LAK on r2SCAN geometries gives an H atom (neighbours Ga at 1.60 Å (which has 3 O), Zn at 1.96 Å (3 O); nearest O at 2.67 and 2.73 Å) at an O vacancy holding one H (charge -1; as H on metal; the missing O was bonded to 1 In, 1 Ga and 1 Zn; nearest metals Ga at 1.8 Å, Zn at 2.1 Å, In at 2.6 Å, Zn at 3.0 Å and Ga at 3.2 Å) in amorphous 1:2:1 indium-gallium-zinc oxide (remark: such values missed their lab check, which had only other elements; a learned potential made the glass; it may ionize in a larger cell; metals trap two of the electrons, and in HSE06 such forms are almost never as stable as charge +1) a ²H quadrupolar coupling constant (C_Q) of 0.079 MHz and an asymmetry parameter η of the electric field gradient tensor of 0.10.

rev-vdW-DF2 on r2SCAN+rVV10 geometries predicts that the reaction Si-H + HCl → Si-Cl + H2 of one molecule with one Si-H bond in Si<sub>46</sub>N<sub>32</sub>C<sub>26</sub>H<sub>28</sub> model of a-SiCN:H at 21 at% H (for one representative 1.5 Å bond, attacked Si with Si–H 1.50 Å and Si–C 1.78, 1.82 and 1.97 Å, leaving H bonded to 1 Si) (remark: the same calculation in r2SCAN+rVV10 missed its lab check on reaction energies; the glass is a bond-switching model; this glass's gap and easiest reactions may be those of defects) has an energy change on reaction (starting from the free gas and the empty glass, by-product lost to the gas phase, negative if energetically favoured) of -0.99 eV.

rev-vdW-DF2 predicts that O* on Mo(321) with 7.2 pre-adsorbed Cl* per nm² (1.11 nm² of surface per periodic cell) has a minimum adsorbate–surface O–Mo distance of 2.01 Å.

r2SCAN-D4/SMD//B3LYP-D4 predicts that the aqueous cleavage of the Si-O bond of Si-OH at a corner of the cube Si8O12, whose other corners bear H (a cluster model of SiO2) by water (helped by H3PO4) (1 M etchant, 3 more waters treated explicitly, associative channel, distinct from the lowest-lying path found) (remark: this method missed its lab check) has a maximum Gibbs energy rise from the reactants or any minimum to a later transition state at 25 °C of 73.3 kJ/mol.

HSE gives a vanadium substitutional on Si in sinoite (Si<sub>2</sub>N<sub>2</sub>O) (charge -1, spin 1, about C1 symmetry, nucleus: Si with 1 O at 1.63 Å and 3 N at 1.67 to 1.74 Å, 3.02 Å from the atom with the most spin) (remark: the isotropic part lacks core polarization) a Si-29 contact hyperfine constant of -11.6 MHz and a ²⁹Si anisotropic hyperfine parameter b (with A∥ = a + 2b) of -0.92 MHz.

HSE06 on r2SCAN geometries gives an O atom (bonded to 1 In, 1 Ga and 2 Zn; 2.63 Å from the defect) at an O vacancy holding one H (charge -1; as H on metal; the missing O was bonded to 1 Ga and 2 Zn; nearest metals Zn at 1.6 Å, Ga at 1.7 Å, Zn at 2.1 Å, Zn at 3.2 Å and Ga at 3.3 Å) in amorphous In-Ga-Zn oxide (In:Ga:Zn = 1:1:2) (remark: such values missed their lab check; a learned potential made the glass; it may ionize in a larger cell; metals trap two of the electrons, and in HSE06 such forms are almost never as stable as charge +1) a ¹⁷O quadrupolar coupling constant C_Q of -2.68 MHz.

rev-vdW-DF2 predicts that the reaction 23/2 NiAl(s) + Ni(iPr-amd)2(g) → 5/2 Ni5Al3(s) + 4 AlN(s) + 15/2 C(s) + 17/2 CH4(g) (iPr-amd: N,N'-diisopropylacetamidinate) (remark: this method missed its lab check, putting depositions too far uphill) has a reaction energy (electronic) of -12.91 eV, a Gibbs reaction energy at 200 °C, all gases at 1 bar each of -17.78 eV, a Gibbs reaction energy at 300 °C, all gases at 1 bar each of -18.63 eV and a Gibbs reaction energy at 400 °C, all gases at 1 bar each of -19.46 eV.

DD-PBE0 on HSE06 geometries predicts that the As-O pair (As<sub>Ga</sub>–O<sub>As</sub>) in ZB GaAs (charge 0, spin 1/2, about C3v symmetry, nucleus: Ga with 1 O at 1.98 Å and 3 As at 2.45 to 2.51 Å, 3.82 Å from the atom with the most spin, mean of 3 alike) (remark: this charge is never the stable one; the cell is far too small for this state) has a net spin within the atom's Voronoi cell of 0.051 electrons.

ωB97X-D3(BJ) predicts that the gas-phase protolysis W(NH2)3Cl2 + NH3 → W(NH2)4Cl + HCl has a ΔS‡ (298 K, 1 bar, doublet path, vs. separated reactants) of -146.7 J/(mol K) and a zero-point vibrational energy contribution to the enthalpy of activation from separated reactants along the doublet path of -6.3 kJ/mol.

GGA-PBEsol gives the band of the antisymmetric Si-C stretch of CH3 bonded to Si (mixed with the rock of CH3 bonded to Si; motion of the slab's own bonds; 2 modes per cell) at the reacting site after the step O-H* + SiMe3Cl → O-SiMe3* + HCl on amorphous SiO<sub>2</sub> with 4.1 OH/nm² (cell covering 1.5 square nanometres) (remark: not checked against measurements; one small patch, and a learned potential made the glass; the product may have lower forms; less sure, as it couples to atoms that were held) an IR intensity per cell with the field normal to the surface of 26 km/mol.

LC-ωPBE-D3(BJ)/SMD//B3LYP-D4 gives the cleavage of the Ge–Si bond by aqueous NH<sub>2</sub>O⁻ in the GeH(SiH<sub>3</sub>)(OH)-SiH<sub>3</sub> cluster model of SiGe (1 M etchant, 3 more waters treated explicitly, associative channel, distinct from the lowest-lying path found) (remark: this method missed its lab check; rough, as a constrained structure stands in for a saddle; ωB97M-V's barriers for Ge and SiGe are far above those from measured etch rates) a maximum Gibbs energy rise from the reactants or any minimum to a later transition state at 25 °C of 99.6 kJ/mol.

ωB97X-D3(BJ) gives the transition state of the gas-phase protolysis SiHI2NH2 + NH3 → SiI2(NH2)2 + H2 (singlet path) an interatomic distance R(Si-H) of the cleaving bond of 1.81 Å, a Mayer bond order of the breaking Si–H bond of 0.49, an interatomic distance R(H-N) of the cleaving bond of 1.28 Å, a Mayer bond order of the breaking H–N bond of 0.40, an incipient Si–N bond distance of 1.84 Å and a Mayer bond order of the developing silicon–nitrogen bond of 0.85.

PBEsol on HSE06 geometries gives the F-Zr pair (F<sub>O</sub>–Zr<sub>Al</sub>) in alpha-Al<sub>2</sub>O<sub>3</sub> (R-3c, no. 167) (charge +1, spin 1/2, about C1 symmetry, nucleus: O with 3 Al at 1.84 to 1.95 Å and 1 Zr at 2.08 Å, 2.08 Å from the atom with the most spin) an a<sub>iso</sub>(¹⁷O) of 0.65 MHz, a ¹⁷O dipolar hyperfine coupling T (A∥ = a<sub>iso</sub> + 2T) of -4.51 MHz, a ¹⁷O C<sub>Q</sub> of -2.33 MHz and a net spin within the atom's Voronoi cell of 0.050 electrons.

r²SCAN predicts that Ca on Ga's site next to P on N's site in wurtzite GaN (P63mc) (in its lowest form at each charge) (remark: not checked against measurements) has an Ω<sub>rel</sub> for q = +1 with E<sub>F</sub> at the valence-band maximum of 24.3 Å³, a V<sub>rel</sub> (q = +1, E<sub>F</sub> = CBM) of 30.0 Å³, a dΔE_f/dε for (001) in-plane biaxial strain (positive in tension), q = +1, ε<sub>F</sub> = 0 at the VBM of -439 meV/%, a strain derivative of the defect formation energy for uniaxial stress along [100] (tensile strain positive), charge state +1, E<sub>F</sub> at the VBM, minimum over defect orientations of -236 meV/% and a strain coefficient of the formation energy (tension positive) for uniaxial loading along [100] with free lateral relaxation, most positive over orientations, charge +1, Fermi level at E<sub>V</sub> of -29 meV/%.

ωB97M-V/SMD//B3LYP-D4 gives Ge–N bond cleavage in GeF<sub>3</sub>-NHGe(OH)<sub>3</sub> (a cluster model of the oxidized germanium nitride surface) by F⁻ in aqueous solution (with 3 extra explicit water molecules and 1 M etchant, via an associative route) (remark: this method missed its lab check) a ΔE‡_elec(gas) contribution to ΔG‡ (25 °C) of 39.0 kJ/mol, a contribution of implicit solvation to the free energy of activation at 25 °C of 16.4 kJ/mol, a contribution of the zero-point energy change to the free energy of activation at 25 °C of -5.7 kJ/mol, a thermal correction to ΔH‡ at 25 °C (ZPE not included) of 0.5 kJ/mol and an entropic component of the activation free energy (−TΔS, 25 °C) of -1.3 kJ/mol.

rev-vdW-DF2 predicts that an ordered monolayer of the alkene C8H3F5 (Si-H* + R-CH=CH2 → Si-CH2CH2R*, R = pentafluorophenyl) on hydrogen-terminated silicon (111) surface with a single hydrogen atom on every outermost silicon atom (2.61 molecules/nm², 1 per cell) (remark: this kind of calculation missed its lab check; such tilts were far too large) has a polar angle of the tail axis measured from the substrate normal of 20 deg.

r2SCAN+rVV10//rev-vdW-DF2 gives the formation of Hacac* and Pt(acac)* from Pt(acac)2* and H* on Pt(111) (Hacac: acetylacetone (enol), acac: acetylacetonate) (remark: this method puts whole depositions too far uphill) a reaction energy at infinite separation of the adsorbed species of 0.35 eV.

rev-vdW-DF2 predicts that 4-hydroxypent-3-en-2-one adsorbed on the bare Au(111) surface (0.86 intact molecules per nm²) (remark: the same calculation in r2SCAN+rVV10 missed its lab check; the real surface's reconstruction is left out) has an E<sub>ads</sub> (negative for stable adsorption) of -0.63 eV.

detailed balance with unit sticking on RPBE//rev-vdW-DF2 gives H<sub>2</sub>O(ads) on Ti<sub>5</sub>Si<sub>3</sub>(0001) with Si/Ti termination (remark: the same calculation in rev-vdW-DF2 missed its lab check on binding energies; the program warned about an electronic state) a log10 of the rate constant for desorption in s⁻¹ at 200 °C of 10.4, a log10 of the rate constant for desorption in s⁻¹ at 300 °C of 11.2 and a log10 of the rate constant for desorption in s⁻¹ at 400 °C of 11.7.

PBEsol on r2SCAN+rVV10 geometries predicts that a free-standing (100) film of 6 cation layers cut from polar orthorhombic (Pca21) Hf0.5Zr0.5O2 (polar axis c, Hf and Zr in alternate planes, with 1 × (3 O replaced by 2 N) on each face per 26 Å² cell) (remark: not checked against measurements; the bare film is only metastable) has a net energy cost per swap of 3 O in the bare film for 2 N, supplied by NH<sub>3</sub> with loss of H<sub>2</sub>O (negative if downhill) of 4.776 eV.

harmonic transition-state theory on RPBE//rev-vdW-DF2 predicts that the reaction Si3H8* + Br* → SiH3SiH2SiH2* + HBr* on Si-terminated tetragonal MoSi2(112) precovered with 6.5 Br per nm² (1.24 nm² cell) (remark: the surface itself rearranges; the layer rearranges into a higher form than its reference, and a lower one may exist; the layer has a lower arrangement that the search missed; the barrier may be too high, as the path starts above the reactants' lowest state) has a log10 of the backward rate constant in site⁻¹ s⁻¹ at 300 °C and unit coverages of -5.2.

HSE06 on r2SCAN+rVV10 geometries gives the SnSSe-on-ZrS<sub>2</sub> bilayer, AbC AbC stacked, with the SnSSe layer ordered S-Sn-Se upward (stacking listed bottom to top, anions in uppercase, layers strained to a common in-plane lattice constant) (remark: not checked against measurements) a computed band gap of 1.58 eV.

HSE06 at r2SCAN's lattice gives the N-N pair (N<sub>O</sub>–N<sub>O</sub>) in rutile GeO<sub>2</sub> (charge +2, C1 symmetry, local vibrational mode: the only one found about its light atoms, mainly a stretch of N-N) (remark: its lab check passed, but had no case like this) an ω<sub>harm</sub> of 1713 1/cm.

CCSD(T)//ωB97X-D3(BJ) gives the gas-phase ion-pair formation e⁻ + Ni(C2H4)(CO)2 → Ni(C2H4)(CO)⁻ + CO⁺ + e⁻ (remark: not checked against measurements; some of this molecule's thresholds have a large triples correction; spin-contaminated) a thermochemical onset at 0 K of 15.32 eV.

r²SCAN predicts that the Cd-N pair (Cd<sub>Ga</sub>–N<sub>P</sub>) in zinc-blende GaP (F-43m, no. 216) (net charge -1 e) has a Ga Bader charge averaged over 3 atoms located 2.5 Å from the center of the defect of 0.99 e, a P Bader charge averaged over 3 atoms located 3.2 Å from the center of the defect of -0.81 e, a P Bader charge averaged over 5 atoms located 3.9 Å from the center of the defect of -0.81 e, a Ga Bader charge averaged over 5 atoms located 4.1 Å from the center of the defect of 0.79 e and a P Bader charge averaged over 3 atoms located 4.6 Å from the center of the defect of -0.81 e.

r2SCAN ΔSCF on HSE06 geometries predicts that an O atom (bonded to 1 H at 1.01 Å and 2 Al at 1.75 to 1.85 Å; bonded to the added H; 2.3 Å into the amorphous Al2O3 from the interface) at an O vacancy with added 2 H (charge +4; 2.0 Å into the amorphous Al2O3 from the interface) in a stack of amorphous Al<sub>2</sub>O<sub>3</sub> on an amorphous SiO<sub>2</sub> substrate (remark: atoms' shifts narrowly missed their lab check; one small model of the interface; includes a wider rearrangement of the stack; an unsure alignment; atoms move off their sites; the passivant doesn't stay bonded at the defect) has an O 1s CLS vs. the same atom with the defect absent of 3.84 eV.

HSE predicts that a Co substitutional on Ti (Co<sub>Ti</sub>) in anatase TiO<sub>2</sub> (I4<sub>1</sub>/amd, no. 141) (charge state +1, S = 1, approximately Cs symmetry) (remark: a lower, rearranged state exists) has a total spin-up minus spin-down population of the Co atoms of 0.95 electrons, a total spin-up minus spin-down population of the O atoms of 1.08 electrons and a total spin-up minus spin-down population of the Ti atoms of -0.02 electrons.

r2SCAN + one-dimensional multiphonon theory with HSE06 coupling gives La on Hf's site in HfO2 (Pca21) (net spin 3 μB at charge +2 and 2 μB at charge +1) (remark: the same atoms are lower as another defect; the spin is unsure; one charge would lose its carrier to a band; from an extrapolated curve; such values missed their lab check badly, and real capture can be far faster) a hole trapping cross-section at 300 K, direct multiphonon mechanism, trap charge +1 before capture of 1.3e-21 cm².

DD-r2SCAN predicts that N on O's site next to Sn on In's site in InGaZnO4 (P2/m) (with its cations ordered, on the In site with 6 O neighbours at a mean 2.19 Å and the O site with 1 Ga + 3 In neighbours at a mean 2.15 Å, net spin 1 μB at charge +3 and 2 μB at charge +2, in a metastable form at charge +2) (remark: it has rearranged away from the named sites; one charge is never the lowest (negative U); the pair isn't bound at some charges) has a generalised configuration coordinate offset ΔQ between the +3 and +2 charge states of 7.26 amu^½ Å and a largest atom displacement on changing charge state, +3/+2 of 0.62 Å.

RPBE on r2SCAN geometries predicts that dissolved Ga in WC (P-6m2) (rich limits set by the pure elements or spontaneous vacancies, ignoring other compounds) (remark: the same calculation in r2SCAN missed its lab check) has an activation energy for W-vacancy-mediated diffusion at equilibrium under W-rich conditions, referenced to the most stable site of 8.59 eV, an equilibrium E<sub>a</sub> for C-vacancy-assisted diffusion from the ground-state site, W-rich of 5.58 eV, an equilibrium E<sub>a</sub> for W-vacancy-assisted diffusion from the ground-state site, C-rich of 8.18 eV and an activation energy for C-vacancy-mediated diffusion at equilibrium under C-rich conditions, referenced to the most stable site of 6.80 eV.

ωB97M-V/SMD//B3LYP-D4 gives the intermediate that forms as HCl cleaves the Ge–O bond of an aqueous Ge(SiH<sub>3</sub>)<sub>3</sub>-OH cluster representing SiGe (3 further explicit waters, etchant at 1 mol/L, its parts already together, associative path; at this point: adduct) a Wiberg bond index of the Ge–O bond to the leaving group of 0.16, an IAO charge on the central Ge atom of 0.14 e, an IAO atomic charge on the departing O atom of -0.77 e and a new-bond Ge–Cl Wiberg index of 0.61.

B2GP-PLYP-D3(BJ)//ωB97X-D3(BJ) predicts that the gas-phase dissociative ionization e⁻ + SbMe2(NEtMe) → SbMe(NEtMe) + CH3⁺ + 2 e⁻ (remark: not checked against measurements) has a thermochemical onset at 0 K of 12.15 eV.